At the HSE06 level, a (010) slab of yttrium cobalt silicide Y2CoSi2 (C2/m, monoclinic) (film thickness 6.1 Å) shows a density of states within about 0.2 eV of the Fermi level of 0.419 states/eV per atom, a spin polarisation near the Fermi level of -27.93 % and a largest spin moment on one atom of 1.890 μB.

According to r2SCAN+rVV10, a Mg dopant on a Mn site (MgMn) (next to 4 Co and 4 Mn) in intermetallic Mn2CoAl (F-43m, cubic) (1 of 16 replaced) (remark: doubtful: the run may have ended in a false, metastable or unconverged electronic or spin state) has a net spin moment of the cell of 59 μB and a largest spin moment on one atom of 3.612 μB.

According to MACE-MPA-0 (machine-learned potential), KNaLiLaI6 (R3, rhombohedral) has an elastic constant C44 of 4.67 GPa, a highest zone-centre vibration of the computed cell of 163.1 cm⁻¹, an energy of mixing from KNa2LaI6 and KLi2LaI6 in the R3 structure of -0.879 meV/atom, a Poisson's ratio (Hill average) of 0.328, a longitudinal speed of sound in a polycrystal of 2.259 km/s and a transverse speed of sound in a polycrystal of 1.144 km/s.

At the LDA level, the (010) surface of Ga3NP2 (Imm2) (16.4 Å film) shows an ionization energy of 5.35 eV.

According to GAM, Hf2CuAuZn8 (Immm) (remark: doubtful: it includes the strain energy of another functional's geometry) has a formation energy of -0.05 eV/atom.

According to r2SCAN, a Pb dopant on a Zr site (PbZr) in hafnium zirconium titanium nitride Hf2ZrTiN4 (P4/mmm, tetragonal) (1 of 4 replaced) has a density of states within about 0.4 eV of the Fermi level of 0.341 states/eV per atom.

According to HISS, a (101) slab of calcium tungstate (CaWO4) (I41/a, tetragonal) (film thickness 9.5 Å) has an ionization energy of 7.91 eV.

At the PBEsol level, Rh3Pt12Cu (P4/mmm) shows a density of states within about 0.4 eV of the Fermi level of 1.422 states/eV per atom, a shear modulus (Hill average) of 93.61 GPa, a Young's modulus (Hill average) of 252.9 GPa, an elastic constant C11 of 375.7 GPa, an elastic constant C12 of 237.3 GPa and an elastic constant C13 of 235.8 GPa.

According to PBEsol, orthorhombic dicobalt silicide has a density of states within about 0.4 eV of the Fermi level of 0.991 states/eV per atom, a spin polarisation near the Fermi level of -4.07 % and a largest spin moment on one atom of 0.303 μB.

At the HISS+SOC level, a (11-20) slab of MgHg3S3Se (R3m, rhombohedral) (film thickness 10.4 Å) shows an electron affinity of 4.45 eV.

According to r2SCAN+rVV10, a N dopant on a S site (NS) in Cs4SSe (R-3m, rhombohedral) (1 of 4 replaced) has a net spin moment of the cell of 1 μB and a largest spin moment on one atom of 0.971 μB.

According to rev-vdW-DF2, a two-dimensional (2D) nanosheet of hafnium zirconium titanium selenide HfZrTi2Se8 (C2/m, monoclinic) (2 layers thick) has a work function of 5.57 eV.